Q: What does rev-vdW-DF2 give for the band of the Si-H stretch of SiH bonded to three Si (one mode per cell) at the reacting site after the step GeH4(g) → GeH3* + H* (at an adatom and the nearest rest atom (bare Si and bare Si)) on clean Si(111)-2×2 with adatoms (cell covering 1.5 square nanometres) (remark: the product may have lower forms)?
A: The mean bond distance of the stretching bonds is 1.508 Å.

Task: estimate the r2SCAN+rVV10 result for the band of the Si-O stretch of OH bonded to Hf and Si (mixed with the motion of the slab's own bonds; one mode per cell) at the reacting site after the step O-H* + Hf(OMe)4 → O-Hf(OMe)3* + MeOH on α-cristobalite SiO2(101) with 4.9 single silanols per nm² (1.6 nm² cell) (remark: the product may have lower forms).
Answer: mean bond distance of the stretching bonds 1.665 Å, Cartesian interatomic force constant along the bond 20.2 eV/Å² and share of the assigned vibration in the band 67 %

Task: estimate the GGA-PBEsol result for the band of the antisymmetric Ge-H stretch of GeH3 bonded to Ge (2 modes per cell) at the reacting site before the step GeH3* → GeH* + H2(g) (at two bonded surface atoms (Ge-GeH3 and Ge-H)) on otherwise H-covered Ge(110) (1.4 nm² cell).
Answer: mean bond distance of the stretching bonds 1.537 Å

Q: What does rev-vdW-DF2 give for the band of the O-H stretch of weakly hydrogen-bonded OH bonded to Hf (one mode per cell) at the reacting site before the step (O)2HfCl2* + H2O → (O)2HfCl(OH)* + HCl (earlier: HfCl4 binds at O-H and loses Cl as HCl, then the grafted group loses Cl as HCl to another O-H) on hydroxylated monoclinic HfO2(-111) with terminal and bridging OH densities of 2.3 and 2.3 nm⁻² respectively (cell covering 1.3 square nanometres)?
A: The mean bond distance of the stretching bonds is 0.976 Å.

Task: estimate the rev-vdW-DF2 result for the band of the symmetric O-H stretch of hydrogen-bonded OH2 bonded to Zn (4 modes per cell) on hydroxylated wz-ZnO(10-10) (surface densities in nm⁻²: terminal OH 3.0, bridging OH 3.0, H2O 3.0) (cell covering 1.3 square nanometres).
Answer: mean bond distance of the stretching bonds 1.016 Å

Q: What does rev-vdW-DF2 give for the band of the N-H stretch of weakly hydrogen-bonded NH bonded to three Al (6 modes per cell) on AlN(10-10), with one F on each top Al and one H on each top N (cell covering 0.9 square nanometres)?
A: The mean bond distance of the stretching bonds is 1.037 Å.

Q: What does GGA-PBEsol give for the band of the antisymmetric N-H stretch of weakly hydrogen-bonded NH2 bonded to Si (3 modes per cell) at the reacting site before the step N-H* + Si(nPr)Cl3 → N-Si(nPr)Cl2* + HCl on β-Si3N4(0001) covered with NH2 (6.0 nm⁻²) and NH (6.0 nm⁻²) (cell covering 1.5 square nanometres)?
A: The mean bond distance of the stretching bonds is 1.023 Å.

Task: estimate the GGA-PBEsol result for the band of the N-H stretch of hydrogen-bonded NH2 bonded to Ga (3 modes per cell) on GaN(0001) with 0.75 ML NH2 and 0.25 ML NH3 on the top-layer Ga atoms (cell covering 1.0 square nanometres) (remark: the slab has an unscreened polarization field).
Answer: mean bond distance of the stretching bonds 1.040 Å

Q: What does rev-vdW-DF2 give for the band of the symmetric Ru-O stretch of O bonded to C and three Ru (mixed with the skeletal bend at Ru bonded to O and 9 Ru; motion of the slab's own bonds; one mode per cell) at the reacting site before the step OMe* + H* → MeOH (earlier: MeOH dissociates at a bond to H) on clean Ru(0001) (cell covering 1.0 square nanometres)?
A: The mean bond distance of the stretching bonds is 2.147 Å.